an O vacancy with added H near the interface of amorphous HfO2 on amorphous In2O3 (2.0 Å into the amorphous HfO2 from interface 1) was studied in HSE06 (remark: one site in one model; one charge is only metastable; the passivant doesn't stay bonded at the defect; this method missed its lab check), where its thermodynamic charge-state transition energy (+3/+1) measured from the valence band top of amorphous In2O3 equals 3.03 eV.